First-principles data

compound, symmetry, theory, formation energy from the elements [eV atom⁻¹]
KNa2PuBr6, R3, r²SCAN+U, -1.91
RaPu(PO4)2, C2/c, r²SCAN+U, -3.12
tetragonal Li2U3O15P2, "I4_1/amd, #141", r²SCAN, -2.94
rhombohedral AuRhNi2Sc4, "R-3m, #166", r²SCAN, -0.69
Sc5HfAu6, Immm, r²SCAN, -0.79
monoclinic Na3GeS3, "P2_1/c, #14", r²SCAN, -1.10
orthorhombic Mn6SiB2, "Immm, #71", r²SCAN, -0.25
tetragonal Ga2ZnLa3, "P4/mmm, #123", r²SCAN, -0.52
tetragonal Al2CuTi, "P4/mmm, #123", r²SCAN, -0.41
tetragonal MnCr3, "P4/mmm, #123", r²SCAN, 0.03
monoclinic P11H3, "Cm, #8", r²SCAN+rVV10, 0.03
monoclinic LaOHS, "P2_1/m, #11", r²SCAN, -2.28
KEuAsO4, P21/m, r²SCAN, -2.19
monoclinic Ga2MgSr2As4, "C2/m, #12", r²SCAN, -0.84
Ag4Au3Ga2, C2/m, r²SCAN, -0.07
Sr3YZn4, P4/mmm, r²SCAN, -0.21